Within r2SCAN+U+rVV10, TiVBr₆ (space group P-31m) is found to have an average partial charge on titanium by Bader partitioning of 1.93 e, an average partial charge on vanadium by Bader partitioning of 1.40 e and an average partial charge on bromine by Bader partitioning of -0.55 e.